Calculations on Zn4CuIr (space group P4/mmm) with vdW-DF-cx yield a volume per atom of 16 Å³ per atom. With MACE-MPA-0 (machine-learned potential), we obtain for HfZrMoRh (space group P4mm) a softest optical mode frequency at q = 0 (negative if unstable) of 85.80 cm-1. With PBEsol, we obtain for SnZnZr4C2 (space group P-6m2) (remark: doubtful) a phonon resistivity ρph parallel to c at T = 300 K of 567.5 micro-ohm cm and an electron-phonon coupling strength λ of 0.963. Calculations on PdNbTiHf (space group Cmm2) with PET-OMat-S (machine-learned potential) yield a volume per atom of 18 Å³ per atom. With r²SCAN, we obtain for Au2Sc2C (space group R-3m) a formation energy of -0.6 eV per atom. Calculations on Ca4N2ClI (space group P-6m2) (-3% strain along [11-20], no Poisson relaxation) with r²SCAN yield an energy difference ΔE with respect to the unstrained lattice of 8.042 meV atom⁻¹ and a uniaxial stress σ (positive in tension) of -4.258 GPa. With r²SCAN, we obtain for TiHf3C4 (space group I4/mmm) a ρ(300 K) of 18 micro-ohm cm. With r²SCAN, we obtain for CaH2CdO2Cl2 (space group P3m1) a volume per atom of 15 Å³ per atom. With r²SCAN, we obtain for Y2In2AlN5 (space group R-3m) (+4.5% shear strain between [0001] and [11-20]) an average nearest-neighbor distance ⟨dNN⟩ of 2.255 Å, a minimum first-shell coordination distance d_min of Al of 2.153 Å and a d_max from Al to its first coordination shell of 2.268 Å. With r²SCAN, we obtain for Mo4WNb3 (space group P4/mmm) a unit-cell parameter a of 3.201 Å, a lattice parameter c of 12.84 Å, a density of 10.68 g cm⁻³ and an average nearest-neighbor distance ⟨dNN⟩ of 2.765 Å. Calculations on AlLu (space group Pm-3m) (uniaxial [001] strain of +1.6%) with PBEsol yield a volume per atom of 21 Å³ per atom. Calculations on CaGaN (space group P4/nmm) with MS-B86bl yield a DOS within ~0.2 eV of EF of 0.146 states/eV per atom. Calculations on Ba4O3 (space group P-43m) (ε_biax = +3.6% in the (111) plane, all other strains zero) with r²SCAN yield an energy difference ΔE with respect to the unstrained lattice of 19.07 meV atom⁻¹ and an average in-plane normal stress (+ tensile, − compressive) of 2.477 GPa. Calculations on CsCl2 (space group I4/mmm) with PBEsol+D4 yield a computed band gap of 2.5 eV. Calculations on Pb2BaF6 (space group Immm) with optB88-vdW yield a formation energy of -3.1 eV per atom. With PBEsol, we obtain for SrSb (space group Immm) (remark: without LO-TO splitting) a highest Γ-point phonon frequency of 166 cm-1.